First-principles data

Calculations on orthorhombic ruthenium germanide (RuGe2) [No. 64] ((001)-plane biaxial strain: +1%) with PET-MAD-S 1.6 (machine-learned potential) yield an energy relative to the unstrained cell of 1.598 meV/atom and a mean in-plane stress, positive in tension of 1.614 GPa.